NaCuAgPS4 in I-4 | r2SCAN | energy of formation -0.58 eV per atom
Sn2Si5C6Ge in Cm | PET-OMat-S (machine-learned potential) | energy of formation 0.24 eV per atom
Ti8PbSi3N4 in R-3m | MACE-MPA-0 (machine-learned potential) | energy of formation -1.11 eV per atom
Ti3GaO6 in R3 | rVV10 (remark: doubtful: it includes the strain energy of another functional's geometry) | energy of formation -2.74 eV per atom
AuAg6In2 in C2/m | PET-OMat-S (machine-learned potential) | energy of formation -0.08 eV per atom
RhAg8 in I4/mmm | r2SCAN+SOC (remark: doubtful: it includes the strain energy of another functional's geometry) | energy of formation 0.08 eV per atom
Sr8RhAu2 in C2/m | r2SCAN | energy of formation -0.40 eV per atom
Zn6SnO8 in Fm-3m | AM05 | energy of formation -1.41 eV per atom
Sc3As2S in P-3m1 | r2SCAN | energy of formation -1.82 eV per atom
NbRu3 in P63/mmc | r2SCAN | energy of formation -0.14 eV per atom
Ca3Hf2SnN6 in C2/m | vdW-DF | energy of formation -1.44 eV per atom
Bi6TeO12 in R-3 | r2SCAN+D3(BJ)-ATM | energy of formation -1.31 eV per atom